Calculated properties

ZnNiSr2N (space group P4/mmm); MACE-MPA-0 (machine-learned potential); VRH shear modulus G 25.01 GPa; modulus of elasticity (Hill average) 63.81 GPa; C11 73.95 GPa; C12 18.13 GPa; C13 27.08 GPa; C33 166.5 GPa